DFT results

ordered Sn0.4Ge0.6Se0.2Te0.8 [Cm, #8] by DFT (PBEsol) -> energy of formation -0.2 eV/atom
ZrTe2 [P-3m1, #164], free-standing 2D crystal, thickness 1 layer by WC (remark: doubtful: it includes the strain energy of another functional's geometry) -> energy of formation -0.8 eV/atom
AlBN2 [R3m, #160] by PBEsol+D3(BJ) (remark: doubtful: it includes the strain energy of another functional's geometry) -> energy of formation -1.1 eV/atom
TaNb2V3N6 [Amm2] by PET-OMAD-S (machine-learned potential) -> energy of formation -1.3 eV/atom
ordered Sn1.5Si3.5C [Cm, #8] by DFT (PBEsol) -> energy of formation 0.3 eV/atom
ordered Hf0.5Zr0.125Ti0.375S2 [P-3m1, #164] by r2SCAN+D3(BJ) -> energy of formation -1.8 eV/atom
Sn2PbGe3Si4 [Pm] by DFT-LDA (remark: doubtful: it includes the strain energy of another functional's geometry) -> energy of formation 0.2 eV/atom
W2MoSi6 [C222] by DFT (PBEsol) -> energy of formation -0.4 eV/atom